Simulation summary

hexagonal lanthanum oxide, Sn-for-La substitution (SnLa), net spin 1 μB at charge 0 and 0 μB at charge -1
functional: DD-r2SCAN
remark: one charge is never the lowest (negative U); such barriers missed their lab check, and real ones can be far lower
classical barrier for electron capture at charge state 0 (configuration-coordinate diagram): 0.51 eV
Marcus barrier for conduction-band electron capture by the 0 charge state: 0.41 eV

monoclinic ZrO2 [P21/c], Mg on Zr's site next to Ta on Zr's site, charge -2, spin 1/2, about C1 symmetry, nucleus: Zr with 7 O at 2.07 to 2.26 Å, 3.47 Å from the atom with the most spin
functional: DD-PBE0 on HSE06 geometries
remark: hardly checked against measurements for such a metal; the isotropic part is numerically unsure by about 3 MHz; the isotropic part lacks core polarization
isotropic ⁹¹Zr HFCC: -5.48 MHz

HfSiO4 (hafnium silicate) [I41/amd, No. 141], interstitial Au atom (Au(i))
functional: r2SCAN with HSE06 band edges
remark: a lower state may be missing; spin-orbit coupling matters here, and is left out; less sure for a partly filled d or f shell; the carriers may be the host's own; an unsure finite-size correction; the host's gap may be too narrow
(+3/+2) level relative to the valence band maximum: 1.11 eV
(+3/+2) level's depth below the conduction band minimum: 6.13 eV

amorphous Ga-Zn oxide (Ga:Zn = 2:1), O atom (of a hydroxyl; neighbours Ga at 1.93 Å (which has 5 O), Zn at 2.18 Å (5 O), Zn at 2.24 Å (5 O); H at 0.971 Å; 0.97 Å from the defect) at interstitial H (charge +1; as a hydroxyl; nearest metals Ga at 2.3 Å, Zn at 2.6 Å, Zn at 2.6 Å, Ga at 3.0 Å and Zn at 3.3 Å)
functional: r2SCAN with half a core hole
remark: such values missed their lab check; a learned potential made the glass
E_onset(with defect) − E_onset(without defect) for the same atom's O K-edge absorption: 2.12 eV
centre-of-gravity shift of the O K-edge absorption spectrum with respect to the same atom in the defect-free cell: 1.29 eV

alpha-quartz SiO2 [P3221], Hf on Si's site next to S on O's site, charge +1, spin 1/2, about C1 symmetry, nucleus: O with 2 Si at 1.62 Å, 3.25 Å from the atom with the most spin
functional: hybrid DFT (HSE06)
¹⁷O A_iso: -7.26 MHz
anisotropic ¹⁷O hyperfine coupling constant b (A∥ = a + 2b): -2.09 MHz
oxygen-17 quadrupole coupling constant (QCC): -5.38 MHz
quadrupolar asymmetry parameter ηQ: 0.24
local spin population from Voronoi analysis: 0.016 electrons
integrated s spin density inside the atomic PAW sphere: 0.001 electrons

amorphous indium gallium zinc oxide with an atomic ratio of In:Ga:Zn = 2:1:3, Zn atom (bonded to 4 O at 1.83 to 2.25 Å), defect-free, quenched sample 7
functional: DFT (r2SCAN)
remark: such values missed their lab check; a learned potential made the glass
⁶⁷Zn NMR quadrupolar coupling parameter C_Q: -32.6 MHz
ηQ: 0.53

wurtzite AlN [P63mc], Co on Al's site, charge -1, spin 3/2, about C3v symmetry, nucleus: Co with 4 N at 2.02 to 2.03 Å, part of the defect and with the most spin
functional: DD-PBE0 on HSE06 geometries
remark: transition-metal guests' couplings missed their lab check; the orbital term is left out, and may be large
isotropic hyperfine coupling constant of ⁵⁹Co: -117 MHz
anisotropic ⁵⁹Co hyperfine parameter b (A∥ = a + 2b): -4.05 MHz

beta-Ga2O3 [C2/m], Co on Ga's site, on the Ga site with 6 O neighbours at a mean 2.00 Å, net spin 1 μB at charge +1 and 0 μB at charge 0
functional: DFT (r2SCAN)
remark: the spin is unsure; a lower electronic state was found; such barriers missed their lab check, and real ones can be far lower
classical barrier for electron capture at charge state +1 (configuration-coordinate diagram): 1.10 eV
Marcus barrier for conduction-band electron capture by the +1 charge state: 1.22 eV